Calculated properties

Q: What does DFT-r2SCAN give for TiSi2C3 in No. 186?
A: The electron band mass is 0.77 m₀.

Q: What does DFT-PBE give for PbHgSe2 in No. 156?
A: The electron band mass is 0.14 m₀.

Task: estimate the revTPSS result for Sr4TeSe3 in No. 221.
Answer: electron band mass 0.37 m₀

Task: estimate the DFT (LDA) result for BaSrTiSnO6 in No. 99 ((1+1) SL) (remark: doubtful).
Answer: electron band mass 0.62 m₀

Q: What does revPBE give for ZrSnGeSiO8 in Pm (1 + 1 superlattice)?
A: The electron band mass is 0.37 m₀.

Q: What does AM05 give for rocksalt SrSe in No. 225?
A: The electron band mass is 0.38 m₀.

Task: estimate the DFT-PBEsol result for Sr2SeSO6 in P-1 (2 + 2 superlattice) (remark: doubtful).
Answer: electron band mass 1.70 m₀

Q: What does DFT (LDA) give for Mg3Zn3SSe5 in Cm (2 + 2 superlattice)?
A: The electron band mass is 0.14 m₀.

Q: What does DFT-PBEsol give for BaSrZnMoO6 in F-43m (1 + 1 superlattice)?
A: The electron band mass is 1.48 m₀.

Q: What does SCAN give for CaPbSn2F4I4 in No. 99 ((1+1) SL)?
A: The electron band mass is 0.41 m₀.

Task: estimate the DFT-PBEsol result for wurtzite CdTe in P63mc.
Answer: electron band mass 0.05 m₀
In the lab, CdTe (F-43m) shows an electron mass of 0.11 m_e (density-of-states).

Task: estimate the DFT-PBEsol result for B4AsPSb2 in No. 160 ((1+1) SL).
Answer: electron band mass 0.32 m₀

Q: What does mBJ give for CdHgZn2Se4 in No. 156 ((1+1) SL)?
A: The electron band mass is 0.15 m₀.

Task: estimate the revPBE result for CdMgZn2Se4 in P3m1.
Answer: electron band mass 0.11 m₀

Task: estimate the DFT-PBEsol result for SrPbBiTaO6 in No. 8 ((1+1) SL).
Answer: electron band mass 0.82 m₀

Q: What does MS2 give for Al2VSbO8 in No. 156 ((1+1) SL)?
A: The electron band mass is 0.97 m₀.